Calculated properties

r²SCAN predicts that a theta-Al2Cu(101) slab (thickness t = 3.8 Å) has a vacuum work function of 4.55 eV. BEEF-vdW gives Ag7Cu3 (space group #123) a density of electronic states g(E) within roughly 0.2 eV on either side of the Fermi level of 0.286 states/eV per atom. HISS gives a Ni2AgIn2(11-20) slab (space group #164) (thickness t = 8.6 Å) a calculated E_gap of 0.00 eV. mBEEF gives a Sc4FeBi(001) slab (space group #15) (thickness t = 10.3 Å) a calculated E_gap of 0.00 eV. HSE gives a Br(Se) center in a sheet of SnZnSSe (x_Br = 25%) (remark: doubtful: the run may have ended in a false, metastable or unconverged electronic or spin state) a calculated largest gap near E_F of 0.890 eV, a calculated electronic gap between occupied and empty levels of 0.000 eV, a total magnetization of the cell of 0.500 Bohr magnetons and a largest on-site spin moment of 0.072 Bohr magnetons. HSE03 gives a (11-20) slab of Hf2ZnN (~10 Å thick, indexed on the ordered crystal's axes, outermost Zn replaced by Cd) (remark: doubtful: this k-mesh is coarse for a metal) a vacuum work function of 3.51 eV. r2SCAN+rVV10 predicts that a Cr2TeO6(001) slab (space group #136) (thickness t = 4.6 Å) has a conduction band minimum below the vacuum level of 3.85 eV. vdW-DF3-opt1 gives Ir2Ni (space group #139) a density of electronic states g(E) within roughly 0.2 eV on either side of the Fermi level of 1.309 states/eV per atom and a ⟨v_F⟩ of 4.008 10⁵ m/s.